crystal  space group  system  functional  remark  result  experimental value
GdAgOTe  P4/nmm  -  DFT (r2SCAN)  -  elastic constant C44 29.97 GPa; largest spin moment on one atom 6.926 μB; Poisson's ratio (Hill average) 0.289; longitudinal speed of sound in a polycrystal 3.899 km/s; transverse speed of sound in a polycrystal 2.126 km/s; elastic Debye temperature 256.6 K  -
InGaAs2  P-4m2  on the lattice of InGaSb2  DFT (r2SCAN)  -  elastic constant C44 26.79 GPa; Poisson's ratio (Hill average) 0.005; longitudinal speed of sound in a polycrystal 3.378 km/s; transverse speed of sound in a polycrystal 2.383 km/s; elastic Debye temperature 242.4 K  -
FeRh2Al4  I4/mmm  -  MACE-MPA-0 (machine-learned potential)  -  elastic constant C44 96.05 GPa; Poisson's ratio (Hill average) 0.261; longitudinal speed of sound in a polycrystal 6.697 km/s; transverse speed of sound in a polycrystal 3.809 km/s; elastic Debye temperature 517.6 K  -
Ti6CoAu  I4/mmm  -  SevenNet-l3i5 (machine-learned potential)  doubtful: it relaxed to a cell whose proportions differ from the given one's by over 8%  elastic constant C44 21.50 GPa; Poisson's ratio (Hill average) 0.409; longitudinal speed of sound in a polycrystal 4.720 km/s; transverse speed of sound in a polycrystal 1.852 km/s; elastic Debye temperature 247.3 K  -
Co3Ga2Ge2  R-3m  -  PET-OMat-S (machine-learned potential)  -  elastic constant C44 67.25 GPa; Poisson's ratio (Hill average) 0.305; longitudinal speed of sound in a polycrystal 5.402 km/s; transverse speed of sound in a polycrystal 2.863 km/s; elastic Debye temperature 403.4 K  -
La3AuGa5  P-62m  -  PET-OMat-S (machine-learned potential)  -  elastic constant C44 44.90 GPa; Poisson's ratio (Hill average) 0.307; longitudinal speed of sound in a polycrystal 3.550 km/s; transverse speed of sound in a polycrystal 1.874 km/s; elastic Debye temperature 217.6 K  -
GaAlAsSb  P3m1  on the lattice of GaAlPSb  DFT (LDA)  -  elastic constant C44 28.40 GPa; Poisson's ratio (Hill average) 0.301; longitudinal speed of sound in a polycrystal 4.973 km/s; transverse speed of sound in a polycrystal 2.652 km/s; elastic Debye temperature 306.3 K  -
Sr2BiI  P4/mmm  -  WC  -  elastic constant C44 8.77 GPa; Poisson's ratio (Hill average) 0.284; longitudinal speed of sound in a polycrystal 3.078 km/s; transverse speed of sound in a polycrystal 1.690 km/s; elastic Debye temperature 167.5 K  -
Mo3GaC2  P63/mmc  -  PET-OMat-S (machine-learned potential)  -  elastic constant C44 126.8 GPa; Poisson's ratio (Hill average) 0.285; longitudinal speed of sound in a polycrystal 6.280 km/s; transverse speed of sound in a polycrystal 3.446 km/s; elastic Debye temperature 493.4 K  -
TlSbTe2  R3m  -  PET-OMat-S (machine-learned potential)  -  elastic constant C44 12.37 GPa; Poisson's ratio (Hill average) 0.302; longitudinal speed of sound in a polycrystal 2.316 km/s; transverse speed of sound in a polycrystal 1.233 km/s; elastic Debye temperature 125.0 K  -
Li2Ta2SeO3  P3m1  -  MACE-MPA-0 (machine-learned potential)  -  elastic constant C44 33.67 GPa; Poisson's ratio (Hill average) 0.305; longitudinal speed of sound in a polycrystal 4.802 km/s; transverse speed of sound in a polycrystal 2.545 km/s; elastic Debye temperature 372.4 K  -
In4Ga3AlAs8  P-4m2  -  PET-OMat-S (machine-learned potential)  -  elastic constant C44 38.22 GPa; Poisson's ratio (Hill average) 0.265; Vickers hardness (empirical estimate) 4.449 GPa; longitudinal speed of sound in a polycrystal 4.271 km/s; transverse speed of sound in a polycrystal 2.415 km/s; elastic Debye temperature 267.9 K  -
GaB4NP4  R3m  -  MACE-MPA-0 (machine-learned potential)  -  elastic constant C44 54.64 GPa; Poisson's ratio (Hill average) 0.352; Vickers hardness (empirical estimate) 7.672 GPa; longitudinal speed of sound in a polycrystal 7.891 km/s; transverse speed of sound in a polycrystal 3.767 km/s; elastic Debye temperature 556.6 K  -
Hg5Se4Te  R3m  -  PET-MAD-S 1.6 (machine-learned potential)  -  elastic constant C44 10.87 GPa; Poisson's ratio (Hill average) 0.369; longitudinal speed of sound in a polycrystal 2.797 km/s; transverse speed of sound in a polycrystal 1.275 km/s; elastic Debye temperature 136.4 K  -
Sc3In  Pm-3m  -  DFT-PBEsol  -  elastic constant C44 44.01 GPa; Poisson's ratio (Hill average) 0.271; longitudinal speed of sound in a polycrystal 4.946 km/s; transverse speed of sound in a polycrystal 2.771 km/s; elastic Debye temperature 326.6 K  Sc3In (P63/mmc): Debye temperature 343 K (from elastic constants, sound velocity)
Ni5FeCo4  P4/mmm  on the lattice of Mn5FeCo4  DFT (r2SCAN)  -  elastic constant C44 109.8 GPa; largest spin moment on one atom 3.184 μB  -